Computed values

## Cu2Mn3O8 in C2/m, monoclinic
DFT-HSE06 results
net magnetic moment μ: 0.54 μ_B/atom

## NiAuSn in P63/mmc, hexagonal
r²SCAN+rVV10 results
net magnetic moment μ: 0.00 μ_B/atom

## In4SnO7 in Pmn21, orthorhombic
DFT-r2SCAN results
net magnetic moment μ: 0.00 μ_B/atom

## white elemental phosphorus in P-1, triclinic
r²SCAN+rVV10 results
net magnetic moment μ: 0.00 μ_B/atom